Calculated properties

We ran optPBE-vdW on the (10-11) surface of rhombohedral Pd2AuSn4 (R-3m) (3.7 Å thick) and found that its density of states within about 0.2 eV of the Fermi energy is 0.728 states/eV per atom.

We ran vdW-DF-cx on the (100) surface of orthorhombic NbSi2C3 (Imm2) (9.4 Å thick) and found that its density of states within about 0.2 eV of the Fermi energy is 0.326 states/eV per atom.

We ran DFT-HSE06 on BaTiPt (P4/nmm) and found that its density of states within about 0.2 eV of the Fermi energy is 0.990 states/eV per atom.

When the (11-20) surface of YAuSi (P-6m2) (4.3 Å film) is calculated with MS1, the density of states within about 0.2 eV of the Fermi energy is 0.810 states/eV per atom.

We ran r2SCAN+rVV10 on the (110) surface of orthorhombic Zr5In3 (Fmmm) (12.7 Å thick) and found that its density of states within about 0.2 eV of the Fermi energy is 1.103 states/eV per atom.

We ran HSE03 on the (110) surface of tetragonal Ti2VFe (P4/mmm) (4.1 Å thick) and found that its density of states within about 0.2 eV of the Fermi energy is 0.946 states/eV per atom.

When the (11-20) surface of rhombohedral Y2PTe (R-3m) (8.1 Å thick) is calculated with DFT-r2SCAN, the density of states within about 0.2 eV of the Fermi energy is 0.480 states/eV per atom.

When the (001) surface of monoclinic Pt3Sn4 (C2/m) (16.2 Å thick) is calculated with DFT-r2SCAN, the density of states within about 0.2 eV of the Fermi energy is 0.416 states/eV per atom.

We ran optB88-vdW on the (100) surface of tetragonal Ta4NbGe3 (I4/mcm) (10.1 Å thick) and found that its density of states within about 0.2 eV of the Fermi energy is 0.796 states/eV per atom.

We ran DFT-HSE06 on the (100) surface of tetragonal ZrMnGe2 (P4/nmm) (11.2 Å thick) and found that its density of states within about 0.2 eV of the Fermi energy is 0.339 states/eV per atom and its maximum local spin moment is 4.145 μ_B.

We ran optPBE-vdW on a (001)-oriented film of Pd2Au5Ag2 (thickness: approx. 8 Å, indexing: ordered cell, substitution: Hg for outermost Au) and found that its density of states within about 0.2 eV of the Fermi energy is 0.302 states/eV per atom.

We ran DFT-r2SCAN on the (110) surface of tetragonal MoRh (P4/mmm) (7.7 Å thick) and found that its density of states within about 0.2 eV of the Fermi energy is 1.053 states/eV per atom.

We ran vdW-DF-C09 on the (110) surface of tetragonal Sc5RuPd4 (P4/mmm) (9.1 Å thick) (remark: doubtful) and found that its density of states within about 0.2 eV of the Fermi energy is 0.609 states/eV per atom.

When the (010) surface of orthorhombic TiRh2 (Pnma) (8.2 Å thick) is calculated with DFT-HSE06, the density of states within about 0.2 eV of the Fermi energy is 0.455 states/eV per atom.

When hexagonal Y6GaSn2 (P-62m) is calculated with DFT-PBEsol, the density of states within about 0.2 eV of the Fermi energy is 1.671 states/eV per atom, the G_VRH is 30.50 GPa, the VRH Young's modulus is 78.45 GPa, the elastic constant C11 is 106.6 GPa, the elastic constant C12 is 45.77 GPa and the elastic constant C13 is 43.68 GPa.

We ran HSE12 on the (110) surface of monoclinic Pd5Sn (C2/m) (10.8 Å thick) and found that its density of states within about 0.2 eV of the Fermi energy is 0.289 states/eV per atom.

When hexagonal Mg2RuGa (P63/mmc) is calculated with DFT-PBEsol, the density of states within about 0.2 eV of the Fermi energy is 0.513 states/eV per atom, the G_VRH is 38.24 GPa, the VRH Young's modulus is 100.8 GPa, the elastic constant C11 is 164.4 GPa, the elastic constant C12 is 96.69 GPa and the elastic constant C13 is 57.21 GPa.

We ran AM05 on tetragonal WRu3 (I4/mmm) and found that its density of states within about 0.2 eV of the Fermi energy is 0.865 states/eV per atom and its mean Fermi velocity ⟨v_F⟩ is 4.850 10⁵ m/s.

When a (100)-oriented film of BaZn2InSn (thickness: approx. 9 Å, indexing: ordered cell, substitution: Ga for outermost In) is calculated with DFT-PBEsol, the density of states within about 0.2 eV of the Fermi energy is 0.381 states/eV per atom.

When Sn2MnTe4 (C2/m) is calculated with DFT-HSE06, the density of states within about 0.2 eV of the Fermi energy is 0.287 states/eV per atom, the spin polarization near the Fermi level is 2.24 % and the maximum local spin moment is 4.306 μ_B.

We ran DFT-r2SCAN on the (110) surface of L21 MnRu2Ga (8.4 Å thick) (remark: not the ground state; doubtful) and found that its density of states within about 0.2 eV of the Fermi energy is 0.738 states/eV per atom, its spin polarization near the Fermi level is 34.13 % and its maximum local spin moment is 3.893 μ_B.

When a free-standing 2D crystal of monoclinic ZrMoTe4 (Cm) (1 monolayer) is calculated with r2SCAN+rVV10 (remark: doubtful: the average over energy may be far from the value at the Fermi level itself, and can even change the other way), the density of states within about 0.2 eV of the Fermi energy is 0.648 states/eV per atom.

When the (100) surface of tetragonal VCoPtPd (I-4m2) (9.3 Å thick) is calculated with DFT-PBEsol (remark: doubtful), the density of states within about 0.2 eV of the Fermi energy is 1.123 states/eV per atom, the spin polarization near the Fermi level is -51.38 % and the maximum local spin moment is 1.590 μ_B.

We ran DFT-HSE06 on the (0001) surface of hexagonal Mg2Ga (P63/mmc) (14.4 Å thick) and found that its density of states within about 0.2 eV of the Fermi energy is 0.362 states/eV per atom.

When the (10-10) surface of trigonal Nb3W2Mo4 (P-3m1) (15.5 Å thick) is calculated with DFT-PBEsol, the density of states within about 0.2 eV of the Fermi energy is 0.689 states/eV per atom.

When the (10-11) surface of hexagonal CaY3 (P63/mmc) (8.5 Å thick) is calculated with DFT-PBEsol, the density of states within about 0.2 eV of the Fermi energy is 2.184 states/eV per atom.

We ran DFT-r2SCAN on the (010) surface of monoclinic NiAgCu2Al6 (Cm) (4.1 Å thick) (remark: doubtful) and found that its density of states within about 0.2 eV of the Fermi energy is 0.401 states/eV per atom.

When the (110) surface of RuPtNi2Al2 (P4mm) (7.9 Å film) is calculated with DFT-HSE06, the density of states within about 0.2 eV of the Fermi energy is 0.435 states/eV per atom.

When the (100) surface of orthorhombic Ag4Cu (Cmcm) (5.9 Å thick) is calculated with DFT-r2SCAN, the density of states within about 0.2 eV of the Fermi energy is 0.308 states/eV per atom.

We ran DFT-r2SCAN on the (10-11) surface of rhombohedral Ir2Pd3 (R-3m) (4.7 Å thick) and found that its density of states within about 0.2 eV of the Fermi energy is 1.243 states/eV per atom.

We ran DFT-PBEsol on a (100)-oriented film of HfGeTe (ca. 10 Å thick) and found that its density of states within about 0.2 eV of the Fermi energy is 0.324 states/eV per atom.

We ran DFT-r2SCAN on the (010) surface of orthorhombic Au5Cu (Amm2) (4.3 Å thick) (remark: doubtful) and found that its density of states within about 0.2 eV of the Fermi energy is 0.262 states/eV per atom.